Within HSE06+D3(BJ), monoclinic Pt4Te3SSe4 (No. 8) is found to have a V/N of 20.5 Å³/atom.
Within PBEsol, tetragonal Ni8Ru (No. 139) is found to have a calculated Eg of 0.00 eV.
orthorhombic Sc4GaN5 (No. 44) was studied in PET-OMat-S+D3(BJ) (machine-learned potential) (remark: without LO-TO splitting), where its top zone-centre optical mode equals 657 cm-1.
Within PET-MAD-S 1.6 (machine-learned potential), orthorhombic Mg3Se2Te (No. 44) is found to have a B0 of 43 GPa.
Within r2SCAN, Y3AgO6 (P2/m) is found to have an electron band mass of 1.12 m₀.
V2TaC2 (C2/c) was studied in HSE06, where its calculated Eg equals 0.00 eV.
cubic Cs3SeO4F (No. 215) was studied in HLE16, where its mean high-frequency relative permittivity equals 2.061, its isotropically averaged refractive index n(λ → ∞) equals 1.435 and its signed birefringence (nε − nω) equals 0.000.
tetragonal Pb2BeMgAs4 (No. 82) was studied in HSE06, where its E_f equals -0.15 eV atom⁻¹.
tetragonal AlMoNbW (No. 99) was studied in HSE06 (remark: doubtful), where its average Fermi velocity equals 3.765 10⁵ m/s.
hexagonal MgSr5 (No. 189) (constrained to the Ca5Mg lattice) was studied in PBEsol, where its nearest-neighbor distance averaged over all atoms equals 3.651 Å and its avg. NN distance at the Sr site (12 neighbors) equals 3.744 Å.
tetragonal LaSiAl3 (No. 107) (constrained to the LaGaAl3 lattice) was studied in LDA, where its D(E) averaged from about 0.2 eV below to about 0.2 eV above EF equals 0.397 states/eV per atom.
orthorhombic Hg4MgSeTe4 (No. 44) was studied in r2SCAN, where its lowest ω_opt(Γ) (< 0 if imaginary) equals 12.01 cm-1.